When Sb incorporated on the Te sublattice (site 1 of 5) in rhombohedral cadmium mercury zinc telluride Cd2Hg2ZnTe5 (R3m, no. 160) (20% Sb doping) is calculated with DFT (r2SCAN), the calculated E_LUMO − E_HOMO is 0.000 eV. We ran DFT (r2SCAN) on Mn substituting for Cu in stannite Cu2HgSnSe4 (I-42m) (25% Mn) (remark: doubtful: the moment doesn't fit the electron count, so bands are partly filled on this k-mesh) and found that its calculated E_LUMO − E_HOMO is 0.000 eV. When monoclinic magnesium nickel fluoride Mg3NiF8 (P2/m, no. 10) is calculated with DFT (PBE), the calculated E_LUMO − E_HOMO is 1.930 eV. When N substituting for O (site 6 of 6) in beta′-MoO3 (P21/c) (1 in 24) is calculated with DFT (PBEsol), the calculated E_LUMO − E_HOMO is 0.068 eV. When Nb incorporated on the Hf sublattice in trigonal ordered Hf0.5Zr0.5Se2 (P-3m1, no. 164) (+1.5% (0001) epitaxial strain, dopant fraction 1/4) is calculated with HSEsol, the calculated E_LUMO − E_HOMO is 0.000 eV, the M_tot per cell is 1.005 Bohr magnetons and the highest spin moment of any atom is 0.645 Bohr magnetons. When a neutral Al-on-As antisite (site 4 of 4) in Ga3AlAs4 (P3m1) (32-atom cell) is calculated with DFT (PBEsol), the calculated E_LUMO − E_HOMO is 0.000 eV. We ran hybrid DFT (HSE06) on Rh incorporated on the Pd sublattice in trigonal sodium palladium carbide Na2PdC2 (P-3m1, no. 164) (1/6 substitution) and found that its calculated E_LUMO − E_HOMO is 0.831 eV, its M_tot per cell is 1 Bohr magnetons and its highest spin moment of any atom is 0.789 Bohr magnetons. We ran DFT (PBEsol) on a neutral Si vacancy defect (next to 4 Si) in orthorhombic ordered Ge0.25Si0.75 (Amm2, no. 38) (32-atom supercell at +0.75% (11-20) epitaxial strain) and found that its calculated E_LUMO − E_HOMO is 0.000 eV. When monoclinic GaAlIn2As3Sb (Pm, no. 6) is calculated with BLYP, the calculated E_LUMO − E_HOMO is 0.017 eV. We ran hybrid DFT (HSE06) on Sb incorporated on the Sn sublattice (site 2 of 2) in tetragonal lead tin telluride PbSn4Te5 (I4/mmm, no. 139) (12.5% Sb doping) and found that its calculated E_LUMO − E_HOMO is 0.000 eV. We ran WC on hexagonal-diamond germanium and found that its calculated E_LUMO − E_HOMO is 0.018 eV. When Bi incorporated on the Te sublattice (site 2 of 3) in trigonal Zn4Hg2Se3Te3 (P3m1, no. 156) (1/9 substitution) is calculated with DFT (PBEsol), the calculated E_LUMO − E_HOMO is 0.000 eV. We ran DFT (r2SCAN) on trigonal ordered Sn0.5Ge0.25Si0.25 (P3m1, no. 156) and found that its calculated E_LUMO − E_HOMO is 0.000 eV. We ran DFT (PBEsol) on C substituting for N (next to 6 Sc) in Sc5AlN6 (C2/m) (1 in 12) and found that its calculated E_LUMO − E_HOMO is 0.000 eV. We ran DFT (PBE) on a neutral Al-on-Sb antisite in tetragonal AlIn2SbAs2 (I-4m2, no. 119) (-3% biaxial strain in the (001) plane of the ordered structure, 30-atom supercell) and found that its calculated E_LUMO − E_HOMO is 0.000 eV. We ran hybrid DFT (HSE06) on TaAs2 (C2/m) and found that its calculated E_LUMO − E_HOMO is 0.052 eV. When a neutral As vacancy defect (next to 1 Al and 3 Ga) in trigonal indium gallium aluminum arsenide InGaAlAs3 (P3m1, no. 156) (24 atoms per supercell) is calculated with PBEsol+D3(BJ), the calculated E_LUMO − E_HOMO is 0.000 eV. We ran PBEsol+D3 on AgCuS (Cmcm) and found that its calculated E_LUMO − E_HOMO is 0.087 eV. We ran hybrid DFT (HSE06) on a neutral Sn-on-Ge antisite (site 2 of 6) in trigonal ordered Sn0.25Ge0.75 (P3m1, no. 156) (32 atoms per supercell) and found that its calculated E_LUMO − E_HOMO is 0.068 eV. We ran DFT (PBEsol) on a neutral Si vacancy defect (site 4 of 7) in rhombohedral ordered Ge0.125Si0.875 (R3m, no. 160) (32 atoms per supercell) and found that its calculated E_LUMO − E_HOMO is 0.000 eV. We ran DFT (PBEsol) on a neutral P vacancy in In3PSb2 (Cm) (30-atom cell) and found that its calculated E_LUMO − E_HOMO is 0.000 eV. We ran r2SCANh on a neutral Br vacancy defect in tetragonal SbOBr (antimonyl bromide) (P4/nmm, no. 129) (24 atoms per supercell) and found that its calculated E_LUMO − E_HOMO is 0.000 eV. When a neutral S vacancy (site 1 of 3) in Bi2Sb2S3Te3 (Cm) (30-atom cell) is calculated with r2SCAN+D3(BJ), the calculated E_LUMO − E_HOMO is 0.134 eV. We ran DFT-LDA on Cl substituting for S (site 1 of 2) in FePS3 (C2/m) (16.7% Cl) (remark: doubtful: the moment doesn't fit the electron count, so bands are partly filled on this k-mesh) and found that its calculated E_LUMO − E_HOMO is 0.000 eV. When BiSb3SeTe5 (Cm) is calculated with DFT-LDA, the calculated E_LUMO − E_HOMO is 0.109 eV. When Bi incorporated on the S sublattice (next to 2 Pb and 4 Sn) in tetragonal lead tin sulfide Pb3SnS4 (P4/mmm, no. 123) (12.5% Bi doping) is calculated with DFT (r2SCAN), the calculated E_LUMO − E_HOMO is 0.000 eV. When H incorporated on the O sublattice (site 1 of 4) in monoclinic lanthanum yttrium niobium oxide LaYNb2O8 (C2, no. 5) (6.25% H doping) is calculated with HSE06@PBE (remark: doubtful), the calculated E_LUMO − E_HOMO is 1.317 eV, the M_tot per cell is 1 Bohr magnetons and the highest spin moment of any atom is 0.448 Bohr magnetons. We ran DFT (PBEsol) on In incorporated on the Cd sublattice (next to 1 Se and 3 Te) in rhombohedral ordered CdSe0.5Te0.5 (R3m, no. 160) (1/14 substitution) and found that its calculated E_LUMO − E_HOMO is 0.000 eV. We ran PBE+D3(BJ) on monoclinic BiSbTe3 (C2/m, no. 12) and found that its calculated E_LUMO − E_HOMO is 0.073 eV. When tetragonal mercury zinc tin phosphide HgZn2Sn3P6 (P-4m2, no. 115) is calculated with DFT (PBE), the calculated E_LUMO − E_HOMO is 0.000 eV. When Cs2PdI6 (Fm-3m) is calculated with HSE03, the calculated E_LUMO − E_HOMO is 0.193 eV. We ran DFT (PBEsol) on a neutral Ge vacancy defect (site 5 of 5) in rhombohedral Ge5Si9 (R3m, no. 160) (42 atoms per supercell) and found that its calculated E_LUMO − E_HOMO is 0.000 eV.